{"compound": "bare (110)-oriented molybdenum surface", "system": "ordered monolayer of the alkyne C8H6 (R-C≡CH → RCC* + ½ H2, R = phenyl), 4.09 molecules per nm², 2 per cell", "method": "r2SCAN+rVV10 on rev-vdW-DF2 geometries", "remark": "this kind of calculation missed its lab check; such changes were mostly too negative", "change in work function on coating [eV]": -0.80}
{"compound": "bare Cu(100)", "system": "ordered monolayer of the carboxylic acid C7H6O2 (R-COOH → RCOO* + ½ H2, R = phenyl), 4.51 molecules per nm², 2 per cell", "method": "rev-vdW-DF2", "remark": "this kind of calculation missed its lab check; such changes were mostly too negative", "change in work function on coating [eV]": -1.40}
{"compound": "clean (101) facet of anatase-phase TiO2", "system": "ordered monolayer of the alcohol C4H10O (R-OH → RO* + H*, R = butyl, H* on a surface anion), 3.45 molecules per nm², 2 per cell", "method": "r2SCAN+rVV10 on rev-vdW-DF2 geometries", "remark": "this kind of calculation missed its lab check; such changes were mostly too negative; protons moved, so the layer isn't quite the equation's product", "change in work function on coating (the step in the vacuum level, with no band bending) [eV]": -1.75}
{"compound": "bare α-Al2O3(0001)", "system": "ordered monolayer of the thiol C12H26S (R-SH → RS* + H*, R = dodecyl, H* on a surface anion), 5.11 molecules per nm², 1 per cell", "method": "optB88-vdW on rev-vdW-DF2 geometries", "remark": "this kind of calculation missed its lab check; such changes were mostly too negative", "change in work function on coating (the step in the vacuum level, with no band bending) [eV]": 0.66}